Calculated properties

hybrid DFT (HSE06) predicts that the (100) surface of Fe5Sn (C2/m) (14.3 Å film) has a computed band-gap energy of 0.00 eV.
LDA+U+SOC predicts that ScFe₅ (P6/mmm) has a computed band-gap energy of 0.00 eV.
SCAN+rVV10 predicts that the (100) GaAl₄As₄Sb surface (I4̄m2) (8.2 Å film) has a computed band-gap energy of 1.01 eV.
DFT-PBEsol gives VFe₄Pt₅ (P4/mmm) a computed band-gap energy of 0.00 eV.
DFT-PBEsol predicts that the (100) surface of BaZn2AsSb (P4/nmm) (7.3 Å film) has a computed band-gap energy of 0.00 eV.
r2SCAN+SOC predicts that IrRh₂Zn (I4̄m2) has a computed band-gap energy of 0.00 eV.
SCAN gives MgGa₂Se₃Te (C2) a computed band-gap energy of 1.85 eV.
SOGGA gives YPdGa (Pnma) a computed band-gap energy of 0.00 eV.
DFT (r2SCAN) gives the (110) surface of W5Mo (C2/m) (12.0 Å film) a computed band-gap energy of 0.00 eV.
hybrid DFT (HSE06) gives the (112̄0) ZrPtGe surface (P6₃mc) (8.6 Å film) a computed band-gap energy of 0.00 eV.
DFT-PBEsol gives the (010) Hf₃WC₄ surface (C2/m) (4.8 Å film) a computed band-gap energy of 0.00 eV.
DFT (LDA) predicts that a thin film exposing the (110) face of SrCaAg₂ (about 11 Å thick, with Ba for the outermost Ca) has a computed band-gap energy of 0.00 eV.